When a (010)-cut slab of La$_3$In$_2$ (approximately 7 Å thick) is calculated with hybrid DFT (HSE06) (remark: doubtful: this k-mesh is coarse for a metal), the work function Φ is 3.97 eV.
When the (110) surface of RhSn4 (Ccce) (11.1 Å film) is calculated with DFT (LDA), the work function Φ is 4.44 eV.
We ran r2SCAN+SOC on the (001) surface of HfGe (Fm$\bar{3}$m, no. 225) (d$_{slab}$ = 5.4 Å) (remark: doubtful) and found that its work function Φ is 4.51 eV.
We ran SOGGA on the (10-10) surface of Zr6SnBi2 (P-62m) (13.3 Å film) and found that its work function Φ is 3.62 eV.
We ran hybrid DFT (HSE06) on a (100)-cut slab of Y$_5$P$_4$S (around 9 Å thick, {310} surface in the parent cubic setting) and found that its work function Φ is 3.34 eV.
When the (100) surface of BaAu$_2$GaSi (P4/nmm, no. 129) (d$_{slab}$ = 6.8 Å) is calculated with DFT (PBEsol), the work function Φ is 3.48 eV.
When a (100)-cut slab of CaNiCN (with a thickness of about 9 Å, orientation given in the ordered crystal's own axes) is calculated with DFT (PBEsol), the work function Φ is 2.98 eV.
We ran vdW-DF-cx on the (110) surface of ZrTi$_2$V$_2$N$_5$ (I4/mmm, no. 139) (d$_{slab}$ = 4.2 Å) and found that its work function Φ is 2.61 eV.
When a nanosheet of SnMoS$_3$Se (C2/m, no. 12) (2L) is calculated with DFT (LDA), the work function Φ is 5.98 eV.
When the (11-20) surface of Ni2AgAl3 (P3m1) (5.6 Å film) is calculated with hybrid DFT (HSE06), the work function Φ is 4.26 eV.
We ran BLYP on the (110) surface of Au$_3$Sn$_2$Sb$_2$ (C2/m, no. 12) (d$_{slab}$ = 4.0 Å) and found that its work function Φ is 3.90 eV.
When the (110) surface of NiCuTe (F$\bar{4}$3m, no. 216) (d$_{slab}$ = 8.2 Å) is calculated with DFT (PBEsol), the work function Φ is 4.73 eV.
We ran rev-vdW-DF2 on a (110)-cut slab of Ti$_3$WIr$_2$ (around 9 Å thick, {110} surface in the parent cubic setting) and found that its work function Φ is 4.64 eV.
We ran DFT (LDA) on a sheet of ZrSHBr (R3m) (4 layers) (remark: doubtful) and found that its work function Φ is 6.82 eV.
We ran DFT (PBEsol) on the (001) surface of TaV$_2$Ge$_6$ (C222, no. 21) (d$_{slab}$ = 6.6 Å) and found that its work function Φ is 4.44 eV.
When the (010) surface of V$_9$Ir (C2/m, no. 12) (d$_{slab}$ = 4.2 Å) is calculated with DFT (r2SCAN), the work function Φ is 4.70 eV.
When the (11$\bar{2}$0) surface of ordered HfAs$_{0.5}$P$_{0.5}$ (R3m, no. 160) (d$_{slab}$ = 5.5 Å) is calculated with hybrid DFT (HSE06), the work function Φ is 4.21 eV.
When Cl substituting for S (site 1 of 3) in a sheet of InAlS3 (1 in 24) is calculated with DFT (LDA) (remark: doubtful), the work function Φ is 4.73 eV.
We ran DFT (LDA) on the (10$\bar{1}$0) surface of Sc$_6$FeSe$_2$ (P$\bar{6}$2m, no. 189) (d$_{slab}$ = 12.7 Å) and found that its work function Φ is 3.17 eV.
We ran DFT (r2SCAN) on the (110) surface of VWPd$_4$ (P4/mmm, no. 123) (d$_{slab}$ = 3.9 Å) and found that its work function Φ is 4.55 eV.
We ran DFT (r2SCAN) on the (001) surface of Co2Ni (I41/amd) (15.5 Å film) and found that its work function Φ is 4.60 eV.
When the (100) surface of SrCa$_4$Au$_2$ (P2$_1$/m, no. 11) (d$_{slab}$ = 7.6 Å) is calculated with DFT (r2SCAN), the work function Φ is 3.00 eV.
We ran optB86b-vdW on a (110) film of Ru2Rh2NiAl5 (about 8 Å thick, with Pt for the outermost Ru) and found that its work function Φ is 5.05 eV.
We ran hybrid DFT (HSE06) on the (11$\bar{2}$0) surface of Mg$_2$Pd$_4$AuBi (R$\bar{3}$m, no. 166) (d$_{slab}$ = 9.1 Å) and found that its work function Φ is 4.28 eV.
When the (11$\bar{2}$0) surface of CoAl (cobalt aluminide) (P3m1, no. 156) (d$_{slab}$ = 4.0 Å) is calculated with DFT (PBEsol), the work function Φ is 4.15 eV.
When the (100) surface of Nb2WMo4 (Fmm2) (7.9 Å film) is calculated with HISS, the work function Φ is 3.72 eV.
When the (001) surface of Nb$_5$Ru$_6$Pd (Immm, no. 71) (d$_{slab}$ = 6.4 Å) is calculated with DFT (r2SCAN), the work function Φ is 4.71 eV.
When the (11$\bar{2}$0) surface of La$_2$AsTe (R$\bar{3}$m, no. 166) (d$_{slab}$ = 11.0 Å) is calculated with optB88-vdW, the work function Φ is 3.04 eV.
When the (111) surface of Y$_2$FeGa$_6$ (Fm$\bar{3}$m, no. 225) (d$_{slab}$ = 4.9 Å) is calculated with DFT (r2SCAN), the work function Φ is 4.04 eV.
When the (001) surface of Na2IrO4 (C2/m) (10.4 Å film) is calculated with TASK, the work function Φ is 4.29 eV.
We ran DFT (r2SCAN) on an As-on-S substitution (As$_{\mathrm{S}}$) in a sheet of TaS$_2$ (tantalum disulfide) (substituted fraction x = 1/24) and found that its work function Φ is 5.23 eV.
When a sheet of Hf2Se3Te (Pm) (2 layers) is calculated with DFT (LDA), the work function Φ is 5.20 eV.